BaSrGeS4 (P21/m), -2.4% axial strain in the [100] direction / LAK / calculated direct band gap 3.378 eV
orthorhombic Sr2Ge / HSE06@PBE / calculated direct band gap 0.848 eV
Ga3Se2S (P3m1), biaxially strained by -1.5% in the (0001) plane / DD-RSH-CAM / calculated direct band gap 2.619 eV
Ruddlesden-Popper Ba2SnO4 (I4/mmm), +1.5% shear strain between [110] and [001] / DFT (PBEsol) / calculated direct band gap 3.124 eV
2H-ZnSe, +1.5% axial strain in the [11-20] direction / hybrid DFT (HSE06) / calculated direct band gap 2.321 eV / hole effective mass (harmonic mean over directions) 0.383 mₑ / strain energy 1.230 meV per atom / uniaxial stress (+ tensile, − compressive) 1.129 GPa; vs experimental value: unstrained ZnSe (wurtzite, P63mc): band gap = 2.8 eV; unstrained ZnSe (zincblende, F-43m): hole mass = 0.6 m_e (300 K)
C6H7NSe3 (P21/m) / HSE06+D3 / calculated direct band gap 1.775 eV
Pd4Te3SeBr8 (Cm) / rev-vdW-DF2 / calculated direct band gap 0.720 eV
Cd8S6TeSe (Pm) / WC / calculated direct band gap 0.906 eV